First-principles data

C-type yttrium oxide, $\mathrm{Cu_{Y}}$, charge -1, spin 1/2, on the Y site with 6 O at a mean 2.28 Å, about C1 symmetry, nucleus: Y with 6 O at 2.24 to 2.37 Å, 4.06 Å from the atom with the most spin; PBEsol on HSE06 geometries (remark: hardly checked against measurements for such a metal; the isotropic part lacks core polarization); ⁸⁹Y Fermi contact coupling a$_{iso}$ -1.75 MHz; ⁸⁹Y uniaxial hyperfine constant (A∥ − a$_{iso}$)/2 -0.39 MHz